First-principles data

| Compound | Symmetry | System | Theory | Remark | Result |
|---|---|---|---|---|---|
| CrN3Sr3(0001) slab | P63/m, No. 176 | film 13.1 angstroms in thickness | PBE | doubtful | electron work function 2.53 eV |
| HfZrO4 (HZO) | Pc, No. 7 | (010) surface plane, film 5.3 angstroms in thickness | SevenNet-0 (machine-learned potential) | - | E_surf 0.96 J/m^2 |
| MgS3Zn2(010) slab | Cc, No. 9 | film 17.2 angstroms in thickness | PBEsol | - | conduction band minimum below the vacuum level 3.01 eV |
| S4SnTi | Imma, No. 74 | - | PBE+rVV10L | doubtful: it includes the strain energy of another functional's geometry | E_f -0.85 eV atom⁻¹ |
| As4Fe3Na4Zn | Pmm2, No. 25 | - | PBE | - | mean density of states in a window of roughly ±0.4 eV centred on E_F 0.623 states/eV per atom; spin polarization P close to the Fermi level -30.33 %; maximum local spin moment 2.562 μ_B |
| C2Hf3N2Ti(110) slab | P4mm, No. 99 | film 4.5 angstroms in thickness | vdW-DF-C09 | - | electron work function 2.72 eV |
| TiSi (titanium monosilicide) | Cmmm, No. 65 | point defect W(Ti), 1-in-16 replacement | r2SCAN+SOC | - | mean density of states in a window of roughly ±0.4 eV centred on E_F 0.556 states/eV per atom |
| Be3O4Zn | Amm2, No. 38 | - | LDA | - | calculated direct band gap 3.465 eV |
| 1T-HfS2 | P-3m1 | sheet, 1 layer | HSE06@PBE | - | ionisation energy 6.94 eV |
| Fe2Ni | I4/mmm, No. 139 | ε_biaxial = -2%, strain plane (001) | PBE | - | mean density of states in a window of roughly ±0.4 eV centred on E_F 0.880 states/eV per atom; spin polarization P close to the Fermi level -13.29 %; maximum local spin moment 2.470 μ_B |
| HfO4Sn | Cmmm, No. 65 | - | HSE06 | - | calculated largest gap near E_F 4.099 eV; calculated gap between the highest occupied and lowest unoccupied levels 4.099 eV |
| NiCu6 | C2/m | (100) surface, 4.1 Å film | PBEsol | - | electron work function 4.80 eV |